Calculated properties

Task: estimate the HSE06 result for Hf$_{2}$Zn (space group I4/mmm).
Answer: calculated band gap 0.00 eV

Q: What does MS2 give for CsBeCl$_{3}$ (space group Cmc2$_{1}$)?
A: The calculated band gap is 6.29 eV.

Q: What does r²SCAN give for Cs3RbAu2P2 (space group Pm)?
A: The calculated band gap is 0.94 eV.

Q: What does HSE06 give for MgHg$_{2}$MnTe$_{4}$ (space group P$\bar{4}$m2) (remark: not the ground state)?
A: The calculated band gap is 1.01 eV.

Task: estimate the HSEsol result for HgHfPd (space group P4/nmm).
Answer: calculated band gap 0.00 eV

Task: estimate the HSE06 result for Cu2ZnSiS4 (space group Pmn21).
Answer: calculated band gap 2.68 eV
As measured, it has a band gap of 2.94 eV (orthorhombic, wurtzite-derived).

Q: What does HSE06 give for RuCoPbO$_{6}$ (space group P312) (at 8 GPa) (remark: doubtful)?
A: The calculated band gap is 1.18 eV.

Q: What does HISS+SOC give for Lu$_{2}$O$_{2}$Se (space group P$\bar{3}$m1)?
A: The calculated band gap is 3.29 eV.